HSE06 gives the neutral Va_Bi defect in BiPd2La2 (P4/mbm) (periodic cell with 30 atoms) a density of states within about 0.4 eV of the Fermi level of 0.492 states/eV per atom.
r2SCAN+D3(BJ)-ATM predicts that the neutral Va_Zn defect (site 1 of 3) in Zn3Sr4Ge (Pmm2) (periodic cell with 32 atoms) has a density of states within about 0.4 eV of the Fermi level of 0.679 states/eV per atom.
HSE06 predicts that Au substituting for Cu in Y2PdCuAl4 (Amm2) (1 in 4) has a substitution energy of -1.01 eV.
PBEsol gives InHg2CsSe4(001) surface (I222) (13.8-Å-thick slab) an electron affinity of 4.11 eV.
LDA predicts that Nb8As3P5 (Amm2) has a computed gap between filled and empty levels of 0.000 eV.
AM05 predicts that the neutral Va_Ni defect (12-fold site) in Ni6BSi2 (P31m) (periodic cell with 27 atoms) has a density of states within about 0.4 eV of the Fermi level of 0.480 states/eV per atom.
PBEsol predicts that V2Ta3C5(100) surface (C2/m) (17.7-Å-thick slab) has a density of states within about 0.2 eV of the Fermi level of 0.366 states/eV per atom.
r2SCAN+rVV10 predicts that a neutral O vacancy in CrCdO6I (P312) (27-atom cell, from the pure elements) (remark: not the ground state) has a formation energy of 2.61 eV.